Simulation summary

| Formula | Case | Theory | Remark | Thermochemical threshold energy at 0 K [eV] |
|---|---|---|---|---|
| the gas-phase dissociative electron attachment e⁻ + ZnHBr → ZnH⁻ + Br | - | CCSD(T)//ωB97X-D3(BJ) | not checked against measurements | 3.29 |
| the gas-phase dissociative electron attachment e⁻ + MoCl2(PMe3) → MoCl(PMe3)⁻ + Cl | - | ωB97M-V//ωB97X-D3(BJ) | not checked against measurements | 3.65 |
| gas-phase dissociative electron attachment e⁻ + VO(OiPr) → V(OiPr)⁻ + O | - | PBE0-D3(BJ)//ωB97X-D3(BJ) | not checked against measurements | 5.61 |
| gas-phase dissociative ionization e⁻ + c-C4F8O → C4F7O⁺ (SMILES F[C]1OC(F)(F)C(F)(F)C1(F)F) + F + 2 e⁻ | parent molecule: octafluorotetrahydrofuran | PBE0-D3(BJ)//ωB97X-D3(BJ) | - | 13.32 |
| the gas-phase dissociative ionization e⁻ + HfF3(NH3) → HfF3 + NH3⁺ + 2 e⁻ | - | B2GP-PLYP-D3(BJ)//ωB97X-D3(BJ) | not checked against measurements | 10.97 |
| gas-phase dissociative electron attachment e⁻ + Ga(OEt)3 → Ga(OEt)2⁻ + OEt | - | r2SCAN-D4//ωB97X-D3(BJ) | not checked against measurements; a structure keeps a stray imaginary mode | 1.31 |
| gas-phase dissociative electron attachment e⁻ + ZrEt4 → ZrEt3 + C2H5⁻ | - | r2SCAN-D4//ωB97X-D3(BJ) | not checked against measurements | 3.14 |
| gas-phase dissociative electron attachment e⁻ + Hf(tBu)Cl3 → Hf(tBu)Cl2 + Cl⁻ | - | r2SCAN-D4//ωB97X-D3(BJ) | not checked against measurements | 1.81 |
| polar dissociation of an isolated AlH2(AsH3) molecule to AlH(AsH3)⁺ and H⁻ by electron impact | - | CCSD(T)//ωB97X-D3(BJ) | not checked against measurements | 8.65 |
| the gas-phase dissociative ionization e⁻ + InBr2I → InBr2 + I⁺ + 2 e⁻ | - | CCSD(T)//ωB97X-D3(BJ) | not checked against measurements | 12.82 |
| polar dissociation of an isolated SnBrI molecule to SnBr⁺ and I⁻ by electron impact | - | r2SCAN-D4//ωB97X-D3(BJ) | not checked against measurements | 6.89 |
| the gas-phase dissociative electron attachment e⁻ + dmap → CH2NMe2⁻ + MeCHO | parent molecule: 1-dimethylamino-2-propoxyl radical | r2SCAN-D4//ωB97X-D3(BJ) | not checked against measurements | 0.59 |
| the gas-phase dissociative ionization e⁻ + IrOF3 → IrOF2 + F⁺ + 2 e⁻ | - | ωB97M-V//ωB97X-D3(BJ) | not checked against measurements | 20.26 |
| polar dissociation of an isolated PI3 molecule to PI2⁺ and I⁻ by electron impact | - | r2SCAN-D4//ωB97X-D3(BJ) | not checked against measurements | 6.92 |
| gas-phase reaction e + FeI3 → FeI2 + I⁺ + 2e | - | r2SCAN-D4//ωB97X-D3(BJ) | not checked against measurements; includes a large, rough spin-orbit shift | 12.29 |
| gas-phase dissociative electron attachment e⁻ + SnMe3(tBu) → SnMe2(tBu) + CH3⁻ | - | ωB97M-V//ωB97X-D3(BJ) | not checked against measurements | 2.93 |
| gas-phase ion-pair formation e⁻ + GeMe2I2 → GeMeI2⁻ + CH3⁺ + e⁻ | - | r2SCAN-D4//ωB97X-D3(BJ) | not checked against measurements | 10.09 |
| electron-attachment-induced cleavage of vapor-phase GeOBr2 into neutral GeOBr and the atomic bromine anion | - | ωB97M-V//ωB97X-D3(BJ) | not checked against measurements | -0.63 |
| the gas-phase dissociative electron attachment e⁻ + SeO(OH)2 → SeO(OH)⁻ + OH | - | B2GP-PLYP-D3(BJ)//ωB97X-D3(BJ) | not checked against measurements | 1.39 |
| gas-phase dissociative ionization e⁻ + Rh(allyl)(CO) → Rh(CO)⁺ + allyl + 2 e⁻ | - | CCSD(T)//ωB97X-D3(BJ) | not checked against measurements; a large triples correction | 10.92 |
| gas-phase dissociative ionization e⁻ + Sn(OMe)3 → Sn(OMe)2 + OCH3⁺ (rearranged) + 2 e⁻ | - | B2GP-PLYP-D3(BJ)//ωB97X-D3(BJ) | not checked against measurements | 8.32 |
| gas-phase dissociative electron attachment e⁻ + Hf(MeCp)2Me(OMe) → Hf(MeCp)2(OMe) + CH3⁻ | - | r2SCAN-D4//ωB97X-D3(BJ) | not checked against measurements | 2.70 |
| e + SiH2ClBr → H + SiHClBr+ + 2e (dissociative ionization, gas phase) | - | ωB97M-V//ωB97X-D3(BJ) | not checked against measurements | 11.47 |
| gas-phase dissociative ionization e⁻ + n-C5H12 → CH3CHCH2CH2CH3⁺ + H + 2 e⁻ | parent molecule: pentane | r2SCAN-D4//ωB97X-D3(BJ) | - | 11.03 |